| Crystal | Symmetry | Case | Theory | Remark | Result |
|---|---|---|---|---|---|
| C2WY | Pnma, #62 | (110) surface, t_film = 5.8 Å | DFT-r2SCAN | - | mean distance to the nearest neighbour 2.048 Å; distance between the film's outermost nuclei 4.958 Å; shortest distance between two atoms 1.834 Å |
| barium hexaboride | Pm-3m, #221 | neutral barium monovacancy, 28-atom cell, B-rich growth conditions | PET-OMat-S (machine-learned potential) | - | formation energy 1.99 eV |
| GePt4Si2SnZr4 | Pm, #6 | - | DFT-HSE06 | - | elastic Debye temperature 337.5 K |
| Ni3V4 | P6/mmm, #191 | - | mBEEF | doubtful: it includes the strain energy of another functional's geometry | formation energy -0.20 eV per atom |
| Hf2ZrNi | P4/mmm | (110) surface, 8.9 Å film | DFT (LDA) | - | density of states within about 0.2 eV of the Fermi level 1.100 states/eV per atom |
| CuS3SnY | Ama2, #40 | cobalt dopant on a copper site, 1 out of 6 | r²SCAN+rVV10 | - | calculated widest gap near the Fermi level 0.788 eV; calculated gap between filled and empty levels 0.788 eV |
| CrAl4 | - | (101) film, about 12 Å thick ({215} on the underlying tetragonal axes), with Au for the outermost Al | DFT-PBEsol | - | mean distance to the nearest neighbour 2.602 Å; height between the outermost atoms 11.39 Å; distance from a replaced site to the nearest atom of the rest of the film 2.564 Å |
| ScZrPSe | R3m | neutral Se vacancy, 52-atom cell | DFT-PBEsol | - | density of states within about 0.4 eV of the Fermi level 0.376 states/eV per atom |
| BCoFe | Ima2, #46 | - | MS-PBEl | - | magnetic moment 1.17 μB per atom |
| NaPd3Ge2 | Imma | Cd substituting for Pd (site 2 of 2), 1 in 18 | vdW-DF3-opt2 | - | density of states within about 0.4 eV of the Fermi level 0.273 states/eV per atom |
| Mg2AlNb6C3 | Cm | - | DFT-r2SCAN | - | transverse speed of sound in a polycrystal 3.966 km/s; elastic Debye temperature 525.6 K |
| Au7Ca3Pd2 | C2/m, #12 | zirconium dopant on a calcium site (20-fold site), 1 out of 9 | BEEF-vdW | doubtful: it includes the strain energy of another functional's geometry | substitution energy 1.98 eV |
| CdMg2O3 | Cc, #9 | (010) surface, t_film = 15.1 Å | DFT-PBEsol | - | surface energy 1.16 J/m² |
| Al7PSb6 | I-4m2, #119 | - | DFT (LDA) | - | calculated widest gap near the Fermi level 0.784 eV; calculated gap between filled and empty levels 0.784 eV |
| Al2AsBP2 | I-4m2, #119 | (100) surface, t_film = 3.6 Å | optB86b-vdW | doubtful: it includes the strain energy of another functional's geometry | surface energy 0.80 J/m² |
| AuCaIn | Pnma, #62 | - | WC | - | density of states within about 0.4 eV of the Fermi level 0.453 states/eV per atom |
| Ag2SnS2Te | Cmc21 | - | r²SCAN+rVV10+SOC | - | hole mass (harmonic mean over directions) 0.218 m_e |
| CrCsSe2 | R-3m, #166 | - | DFT-HSE06 | - | hole mass (harmonic mean over directions) 0.571 m_e; largest spin moment on one atom 3.251 μB |
| As2GeHf6 | P-62m, #189 | - | DFT-r2SCAN | - | volume 19.2 Å³ per atom |
| Co2GeNi2Si3 | Fmm2, #42 | (110) surface, t_film = 8.8 Å | DFT-PBEsol | - | density of states within about 0.2 eV of the Fermi level 0.610 states/eV per atom; largest spin moment on one atom 0.000 μB |
| CaMgP | I4/mmm, #139 | zinc dopant on a magnesium site, 1 out of 10 | DFT (LDA) | - | substitution energy 0.25 eV |
| TiPdGe | F-43m | - | DFT-HSE06 | - | calculated widest gap near the Fermi level 0.979 eV; calculated gap between filled and empty levels 0.979 eV |
| Ge2HfN8Si3 | R-3m, #166 | aluminum dopant on a silicon site, 1 out of 6 | DFT-r2SCAN | - | lattice constant a 5.769 Å; lattice constant c 14.23 Å; mean distance from the doped site to its 6 nearest neighbours 1.991 Å; change in volume per atom 0.753 % |
| CoNi2 | Immm, #71 | - | PBEsol+SOC | - | density of states within about 0.2 eV of the Fermi level 0.942 states/eV per atom; largest spin moment on one atom 1.708 μB; largest orbital moment on one atom, in size 0.073 μB |
| Al5Ru6W | Cmmm, #65 | (010) surface, t_film = 19.0 Å | DFT-PBEsol | - | work function 4.72 eV |
| MoRu2Si | P4/mmm, #123 | - | DFT-r2SCAN | - | formation energy -0.38 eV per atom |
| MgInGaO4 | Imma | Ge substituting for In, 1 in 4 | SCAN | doubtful: it includes the strain energy of another functional's geometry | substitution energy 1.44 eV |
| LiO8Ta3 | P2_1/c, #14 | - | AM05 | doubtful: it includes the strain energy of another functional's geometry | formation energy -2.76 eV per atom |
| AsSc2 | P4/nmm, #129 | (001) surface, t_film = 14.8 Å | r²SCAN+D3(BJ)-ATM | - | surface energy 1.31 J/m² |
| InPt2Sc | P4/mmm, #123 | (110) surface, t_film = 7.3 Å | DFT-PBEsol | - | surface energy 1.03 J/m² |
| GaPtRh6 | C2/m, #12 | neutral gallium antisite on the rhodium site (next to 2 Ga, 2 Pt and 8 Rh), calculated in a cell of 32 atoms | optB88-vdW | - | density of states within about 0.4 eV of the Fermi level 1.164 states/eV per atom |
| Al3Zr2 | - | (110) slab, slab thickness ca. 9 Å, Miller indices {210} in the underlying cubic lattice, Zn substitution at the outermost Al positions | DFT-HSE06 | - | density of states within about 0.2 eV of the Fermi level 0.545 states/eV per atom |